Calculated properties

Q: What does AK13 give for monoclinic O6Ta2V (C2/m)?
A: The maximum spin magnetic moment on a single atom is 2.770 Bohr magnetons.

Q: What does r2SCAN+rVV10 give for the (0 1 0) facet of orthorhombic Mn2O8WZr (Cmmm) (slab thickness = 10.5 Å) (remark: not the ground state)?
A: The maximum spin magnetic moment on a single atom is 3.475 Bohr magnetons.

Q: What does PBEsol give for the (0 0 1) facet of orthorhombic CeIS (Pbca) (slab thickness = 7.4 Å)?
A: The maximum spin magnetic moment on a single atom is 0.867 Bohr magnetons.

Task: estimate the r2SCAN+D3(BJ)-ATM result for tetragonal Ba2CuO6W (I4/mmm).
Answer: maximum spin magnetic moment on a single atom 0.711 Bohr magnetons

Q: What does r2SCAN+rVV10 give for a sheet of NiPSe3 (C2/m) (2 layers) (remark: not the ground state)?
A: The maximum spin magnetic moment on a single atom is 1.366 Bohr magnetons.

Task: estimate the r2SCAN result for the (1 0 0) facet of monoclinic As2BaMnO8 (C2/m) (slab thickness = 4.0 Å) (remark: not the ground state).
Answer: maximum spin magnetic moment on a single atom 1.405 Bohr magnetons

Task: estimate the HSE06 result for the (0 1 0) facet of monoclinic CoMnO6Y2 (P21/c) (slab thickness = 5.6 Å).
Answer: maximum spin magnetic moment on a single atom 3.324 Bohr magnetons

Q: What does HSE06 give for the neutral H interstitial (H_i) in tetragonal Cl2I2K2Mg (I4/mmm) (supercell of 35 atoms) (remark: doubtful: differences from other cells or methods may come from unequal k-meshes, smearings or other settings)?
A: The maximum spin magnetic moment on a single atom is 0.344 Bohr magnetons.

Q: What does r2SCAN+rVV10 give for the (110) surface of Rb2Co2NiS4 (Fmmm) (4.9 Å film)?
A: The maximum spin magnetic moment on a single atom is 1.867 Bohr magnetons.

Q: What does LDA give for a neutral Zn vacancy defect (v_Zn) (site 1 of 5) in monoclinic MgSSe5Zn5 (Pm) (supercell of 24 atoms)?
A: The maximum spin magnetic moment on a single atom is 0.008 Bohr magnetons.

Task: estimate the LDA result for the (1 1 0) facet of orthorhombic MgO3V (Cmcm) (slab thickness = 18.6 Å).
Answer: maximum spin magnetic moment on a single atom 0.959 Bohr magnetons

Task: estimate the r2SCAN result for monoclinic La2NiO6Pt (P21/c).
Answer: maximum spin magnetic moment on a single atom 1.619 Bohr magnetons